[PBEsol] HfSc3Sb2C2 (P3m1, trigonal) (remark: doubtful): phonon resistivity ρ_ph perpendicular to c at T = 300 K = 26.00 uOhm cm, c-axis ρ_e-ph at 300 K = 95.09 uOhm cm, EPC constant λ = 0.613, electron MFP at 300 K = 4.648 nm
[r²SCAN+D3(BJ)-ATM] lanthanum oxide (Pnma, orthorhombic): average ε_∞ = 4.719, polarization-averaged long-wavelength refractive index = 2.172; vs measured: La2O3 (P-3m1): electronic permittivity 4 (from refractive index squared); La2O3 (phase not stated): refractive index 1.88 (at 525 nm, approximate, for 500-550 nm)
[B1WC] magnesium carbonate (P321, trigonal), +2% strain along [0001], no Poisson relaxation: calculated energy band gap = 6.53 eV
[r2SCAN] Cu4ZrTe4 (I-42m) (remark: without LO-TO splitting): ω_max(Γ) = 250 cm⁻¹
[LDA (VWN)] LaGeS (P4/nmm): electronic density of states near the Fermi level (within about 0.2 eV) = 0.477 states/eV per atom
[LDA] SnCa2Se2S (Imm2, orthorhombic), ε_biax = +2.25% in the (001) plane: calculated energy band gap = 1.32 eV
[HSE06] ordered In0.25Ga0.75P0.5Sb0.5 (C2, monoclinic): formation enthalpy = -0.31 eV per atom
[HSE06] NiPt2Au9 (C2/m), -1.5% biaxial strain in the (001) plane: calculated energy band gap = 0.00 eV
[PBEsol] CsMg4PAs2 (P4/mmm), +2% biaxial strain in the (100) plane, other dimensions held (remark: doubtful): average ε_∞ = 7.316, polarization-averaged long-wavelength refractive index = 2.705
[SevenNet-l3i5 (machine-learned potential)] HfCoCu2Se4 (I-42m, tetragonal): Hill shear modulus = 7.51 GPa, VRH Young's modulus = 21.44 GPa, highest Γ-point phonon frequency of the simulation cell = 208.4 cm⁻¹, ν_H = 0.428
[r2SCAN] CdSiBr6 (R-3, rhombohedral): static k value = 16.3
[PBEsol] LuNaKCsF6 (I-4, tetragonal) (remark: doubtful: the cell and its end members may not have kept one structure): ΔE_mix vs. I4/m K2NaLuF6 and I4/m Cs2NaLuF6 = 8.330 meV/atom
[r²SCAN+D3(BJ)-ATM] MgAg2GeSe4 (I-4), +1.6% uniaxial strain along [100], other dimensions held: strain energy = 1.320 meV/atom, uniaxial normal stress (compression negative) = 1.037 GPa
[r2SCAN] Mg3Cd2ZnS6 (P3m1): orientationally averaged effective hole mass (harmonic average) = 0.654 m_0
[HSE06] PbCdLa2O4Br2 (Amm2, orthorhombic): calculated energy band gap = 3.36 eV
[rVV10] Bi2Sn2STe4 (P-3m1, trigonal): formation enthalpy = -0.31 eV per atom